Within LAK on r²SCAN geometries, an In atom (bonded to 6 O; 3.13 Å from the defect) at interstitial H (charge -1; as a hydroxyl; nearest metals In at 2.5 Å, Ga at 2.7 Å, In at 2.8 Å, In at 2.8 Å and Ga at 2.9 Å) in amorphous indium-gallium oxide (2:1 In:Ga) (remark: such values missed their lab check, which had only other elements; a learned potential made the glass; it may ionize in a larger cell; metals trap two of the electrons, and in HSE06 such forms are almost never as stable as charge +1; includes a lasting rearrangement of the glass) is found to have a quadrupole coupling C_Q of ¹¹⁵In of -170 MHz.
An In atom (bonded to 5 O at 2.02 to 2.23 Å) in amorphous In-Zn oxide (In:Zn = 5:1) (defect-free, quenched sample 6) was studied in r²SCAN (remark: such values missed their lab check, which had only other elements; a learned potential made the glass), where its quadrupole coupling C_Q of ¹¹⁵In equals 165 MHz and its field-gradient asymmetry η equals 0.84.